r2SCAN gives NiMgAs (nickel magnesium arsenide) [F4̄3m] (on the lattice of NiZnAs) a second-order elastic constant C44 of 53.70 GPa, a maximum spin magnetic moment on a single atom of 0.000 μB, a Poisson's ratio νH in the Hill approximation of 0.330, a polycrystalline longitudinal sound velocity of 5.905 km s⁻¹, a transverse sound velocity vt of the polycrystalline aggregate of 2.973 km s⁻¹ and a Debye temperature from elastic constants of 404.3 K. r2SCAN gives Ga₄Al₂As₃Sb₃ [P3m1] a second-order elastic constant C44 of 33.82 GPa, a Poisson's ratio νH in the Hill approximation of 0.247, a Vickers hardness predicted by an empirical model of 5.663 GPa, a polycrystalline longitudinal sound velocity of 4.759 km s⁻¹, a transverse sound velocity vt of the polycrystalline aggregate of 2.760 km s⁻¹ and a Debye temperature from elastic constants of 308.1 K. CHGNet 0.3.0 (machine-learned potential) gives Gd₂WO₆ (gadolinium tungsten oxide) [I4̄2m] a second-order elastic constant C44 of 3.58 GPa and a Poisson's ratio νH in the Hill approximation of 0.430. PBEsol predicts that VRuFeIn [F-43m] (on the lattice of TaRuFeIn) has a second-order elastic constant C44 of 48.54 GPa, a maximum spin magnetic moment on a single atom of 0.000 μB and a Poisson's ratio νH in the Hill approximation of 0.337. SevenNet-0 (machine-learned potential) gives MgBeZn₄Se₆ (magnesium beryllium zinc selenide) [P3m1] a second-order elastic constant C44 of 20.21 GPa, a Poisson's ratio νH in the Hill approximation of 0.328, a polycrystalline longitudinal sound velocity of 4.406 km s⁻¹, a transverse sound velocity vt of the polycrystalline aggregate of 2.230 km s⁻¹ and a Debye temperature from elastic constants of 261.2 K. PET-OMat-S (machine-learned potential) gives HfTaGe (hafnium tantalum germanide) [P4/nmm] a second-order elastic constant C44 of 74.29 GPa and a Poisson's ratio νH in the Hill approximation of 0.321. PET-OMat-S (machine-learned potential) predicts that MgCd4S2Se3 [R3m] has a second-order elastic constant C44 of 14.23 GPa, a Poisson's ratio νH in the Hill approximation of 0.347, a polycrystalline longitudinal sound velocity of 3.865 km s⁻¹, a transverse sound velocity vt of the polycrystalline aggregate of 1.869 km s⁻¹ and a Debye temperature from elastic constants of 206.7 K. PET-OMat-S (machine-learned potential) gives Pb₄Mg₂Se₅Te [P3̄m1] a second-order elastic constant C44 of 33.35 GPa, a Poisson's ratio νH in the Hill approximation of 0.279, a polycrystalline longitudinal sound velocity of 3.371 km s⁻¹, a transverse sound velocity vt of the polycrystalline aggregate of 1.866 km s⁻¹ and a Debye temperature from elastic constants of 204.1 K. PET-OMAD-S (machine-learned potential) gives Sr₄Ir₄Ga₂PbGe [I4mm] a second-order elastic constant C44 of 26.24 GPa, a Poisson's ratio νH in the Hill approximation of 0.205, a polycrystalline longitudinal sound velocity of 3.181 km s⁻¹, a transverse sound velocity vt of the polycrystalline aggregate of 1.937 km s⁻¹ and a Debye temperature from elastic constants of 222.2 K. PET-MAD-S 1.6 (machine-learned potential) predicts that the In-Sc-Pt-Ga compound InScPt₂Ga₂ [P3̄m1] has a second-order elastic constant C44 of 18.07 GPa, a Poisson's ratio νH in the Hill approximation of 0.381, a polycrystalline longitudinal sound velocity of 3.682 km s⁻¹, a transverse sound velocity vt of the polycrystalline aggregate of 1.613 km s⁻¹ and a Debye temperature from elastic constants of 209.8 K. SevenNet-l3i5 (machine-learned potential) gives the Ca-Ga-Pb compound CaGaPb [P6₃/mmc] a second-order elastic constant C44 of 13.54 GPa, a Poisson's ratio νH in the Hill approximation of 0.383, a polycrystalline longitudinal sound velocity of 2.838 km s⁻¹, a transverse sound velocity vt of the polycrystalline aggregate of 1.235 km s⁻¹ and a Debye temperature from elastic constants of 137.8 K. MACE-MPA-0 (machine-learned potential) predicts that Mn₂Co₄SiGe [P4/mmm] has a second-order elastic constant C44 of 145.5 GPa, a Poisson's ratio νH in the Hill approximation of 0.290, a polycrystalline longitudinal sound velocity of 6.285 km s⁻¹, a transverse sound velocity vt of the polycrystalline aggregate of 3.417 km s⁻¹ and a Debye temperature from elastic constants of 504.2 K. SevenNet-l3i5 (machine-learned potential) gives ordered W₀.₅Mo₀.₅Co [P4/mmm] a second-order elastic constant C44 of 136.5 GPa, a Poisson's ratio νH in the Hill approximation of 0.384, a polycrystalline longitudinal sound velocity of 5.495 km s⁻¹, a transverse sound velocity vt of the polycrystalline aggregate of 2.382 km s⁻¹ and a Debye temperature from elastic constants of 340.0 K. PET-OMat-S (machine-learned potential) gives Zr₄TaN₄ (zirconium tantalum nitride) [I4/m] a second-order elastic constant C44 of 102.8 GPa, a Poisson's ratio νH in the Hill approximation of 0.272, a polycrystalline longitudinal sound velocity of 6.634 km s⁻¹, a transverse sound velocity vt of the polycrystalline aggregate of 3.714 km s⁻¹ and a Debye temperature from elastic constants of 522.6 K. PET-OMat-S (machine-learned potential) gives the Mn-Ga compound Mn₂Ga₃ [P3̄m1] a second-order elastic constant C44 of 43.07 GPa, a Poisson's ratio νH in the Hill approximation of 0.264, a polycrystalline longitudinal sound velocity of 4.758 km s⁻¹, a transverse sound velocity vt of the polycrystalline aggregate of 2.695 km s⁻¹ and a Debye temperature from elastic constants of 357.5 K. PET-MAD-S 1.6 (machine-learned potential) gives Au₂CuSb (gold copper antimonide) [P4/mmm] a second-order elastic constant C44 of 13.66 GPa, a Poisson's ratio νH in the Hill approximation of 0.449, a polycrystalline longitudinal sound velocity of 3.063 km s⁻¹, a transverse sound velocity vt of the polycrystalline aggregate of 0.929 km s⁻¹ and a Debye temperature from elastic constants of 119.6 K.